Calculated properties

With r2SCAN+rVV10, we obtain for La6BiSb2Se3 (C2/m) an elastic stiffness constant C46 of -11.0 GPa. With r2SCAN, we obtain for Fe3Co2Pt4 (C2/m) an elastic stiffness constant C11 of 328 GPa, an elastic stiffness constant C12 of 177 GPa, an elastic stiffness constant C13 of 138 GPa, an elastic stiffness constant C22 of 258 GPa, an elastic stiffness constant C23 of 200 GPa and an elastic stiffness constant C33 of 332 GPa. Calculations on La6Bi3SbSe2 (C2/m) with r2SCAN+rVV10 yield an elastic stiffness constant C11 of 102 GPa, an elastic stiffness constant C12 of 31.5 GPa, an elastic stiffness constant C13 of 46.1 GPa, an elastic stiffness constant C22 of 102 GPa, an elastic stiffness constant C23 of 46.2 GPa and an elastic stiffness constant C33 of 86.2 GPa. With r2SCAN+rVV10, we obtain for C26H22Bi2Br6S4 (P-1) an elastic stiffness constant C24 of 1.8 GPa, an elastic stiffness constant C25 of 2.2 GPa, an elastic stiffness constant C26 of 0.8 GPa, an elastic stiffness constant C34 of 0.5 GPa, an elastic stiffness constant C35 of 2.8 GPa and an elastic stiffness constant C36 of 1.9 GPa.